Computed values

With r2SCAN, we obtain for Zr$_{2}$IrZn$_{16}$ [R3m] an optical dielectric constant (real part, 633 nm) of 0.42 and an imaginary part of the dielectric function at 633 nm of 21. Calculations on Ra$_{2}$SrRuO$_{6}$ [Fm$\bar{3}$m] with r2SCAN yield an electronic DOS at the Fermi energy of 0.56 per eV per atom. With r2SCAN, we obtain for Ca$_{2}$CuAl$_{3}$ [P6$_{3}$/mmc] an intensity reflection coefficient at 450 nm of 61 %, an intensity reflection coefficient at 550 nm of 58 %, an intensity reflection coefficient at 633 nm of 54 % and an intensity reflection coefficient at 650 nm of 54 %. Calculations on Ba$_{2}$MnCrO$_{6}$ [C2/m] with HSE06 yield a theoretical band-gap energy of 2.37 eV. Calculations on ScZrP [Pnma] with r2SCAN yield a mean Bader charge on scandium atoms of 1.24 e, a mean Bader charge on zirconium atoms of 0.89 e and a mean Bader charge on phosphorus atoms of -2.13 e. With r2SCAN+rVV10, we obtain for TcICl$_{3}$ [Cc] a mean Bader charge on technetium atoms of 1.49 e, a mean Bader charge on iodine atoms of -0.10 e and a mean Bader charge on chlorine atoms of -0.46 e. With r2SCAN, we obtain for Cu$_{3}$Ag [P4/nmm] a mean Bader charge on copper atoms of 0.03 e and a mean Bader charge on silver atoms of -0.09 e. Calculations on Nb2VIn [P4/mmm] with r2SCAN yield a niobium 4d occupation number per atom of 4.3, a Nb 4d-band center vs. E$_{F}$ (occupied states) of -2.02 eV, a vanadium 3d occupation number per atom of 3.9, a V 3d-band center vs. E$_{F}$ (occupied states) of -1.46 eV, an indium 5s occupation number per atom of 1.0 and an In 5s-band center vs. E$_{F}$ (occupied states) of -6.47 eV. Calculations on CuAuSn$_{3}$ [P$\bar{1}$] with r2SCAN yield a mean Bader atomic volume of copper of 14.9 Å3, a mean Bader atomic volume of gold of 24.2 Å3 and a mean Bader atomic volume of tin of 23.1 Å3. Calculations on HTeSe$_{2}$ [C2/m] with r2SCAN+rVV10 yield an optical dielectric constant (real part, 633 nm) of -5.6 and an imaginary part of the dielectric function at 633 nm of 6.1. With r2SCAN+U+rVV10, we obtain for CsNiRuBr6 [P312] an enthalpy of formation of -0.82 eV/atom. With r2SCAN, we obtain for CrPaSe4 [C2/c] a cell volume per atom of 23.4 Å^3/atom.